Computed values

Ce on In's site in ZnInGaO4 (R3m) was studied in r²SCAN, where its cerium Bader net charge at a total defect charge of +1 equals 2.40 e.

Within r²SCAN, a Ce atom occupying a Si lattice site in α-quartz SiO₂ is found to have a cerium Bader net charge at a total defect charge of +2 of 2.46 e, a cerium Bader net charge at a total defect charge of +1 of 2.47 e, a cerium Bader net charge at a total defect charge of 0 of 2.46 e and a cerium Bader net charge at a total defect charge of -1 of 2.15 e.

A Ce atom occupying a Si lattice site in sinoite (Si₂ON₂) was studied in r²SCAN, where its cerium Bader net charge at a total defect charge of 0 equals 2.25 e, its cerium Bader net charge at a total defect charge of -1 equals 2.00 e and its cerium Bader net charge at a total defect charge of -3 equals 1.83 e.

Within r2SCAN+rVV10, a Ce atom occupying a B lattice site in hexagonal BN is found to have a cerium Bader net charge at a total defect charge of +1 of 2.08 e, a cerium Bader net charge at a total defect charge of 0 of 1.87 e and a cerium Bader net charge at a total defect charge of -1 of 1.68 e.